According to r²SCAN, Cs₂RbIrO₄ (I-4m2) has a mean Bader charge (Cs) of 0.85 e, a mean Bader charge (Rb) of 0.87 e, a mean Bader charge (Ir) of 1.61 e and a mean Bader charge (O) of -1.05 e.

According to r²SCAN, Cu₂PtIn (P4/mmm) has an elastic constant (C11) of 214 GPa, an elastic constant (C12) of 145 GPa, an elastic constant (C13) of 135 GPa, an elastic constant (C33) of 177 GPa, an elastic constant (C44) of 61.1 GPa and an elastic constant (C66) of 68.6 GPa.

At the HSE level, Cs₂TlPu₃O₁₂ (C2/m) shows a computed least direct gap of 2.19 eV.

According to r2SCAN+U, V₉O₁₇ (P1) has an electrons per atom (filled shells, V 3d) of 3.0, a band centre from the valence band top (filled shells, V 3d) of -3.76 eV, an electrons per atom (filled shells, O 2p) of 4.9 and a band centre from the valence band top (filled shells, O 2p) of -4.64 eV.

According to r2SCAN+U+rVV10 shifted to the HSE06 gap, Rb₃Mn₂SnCl₉ (P-3m1) has an onset of direct absorption at 1 per μm of 3.96 eV, a computed onset above band gap of 0.26 eV, an onset of direct absorption at 10 per μm of 4.10 eV, a direct absorption at 589 nm of 0.00 per μm and an efficiency of an ideal solar cell 0.5 μm thick by direct absorption of 0.0 %.

At the r²SCAN level, Ni₂CuZn₉ (P-1) shows a quadrupole coupling size (Cu) of 8.88 MHz and a highest NQR line (Cu) of 4.51 MHz.

According to r²SCAN, Ta6CrAl (Pm-3) has a unscreened plasma energy of free electrons of 3.44 eV, a lowest plasmon of 20.73 eV, a plasmonic quality −ε1/ε2 at 633 nm of 0.33, a sunlight absorbed by an opaque piece of 35 %, a daylight through a 10 nm film of 17 % and a mean interband ε2 from 800 to 2500 nm of 54.

According to r2SCAN+rVV10, RbCuWS₄ (P2₁/m) has an electrons per atom (filled shells, Rb 4p) of 6.0, a band centre from the valence band top (filled shells, Rb 4p) of -10.75 eV, an electrons per atom (filled shells, Cu 3d) of 9.6, a band centre from the valence band top (filled shells, Cu 3d) of -2.39 eV, an electrons per atom (filled shells, W 5d) of 4.7 and an electrons per atom (filled shells, S 3p) of 4.6.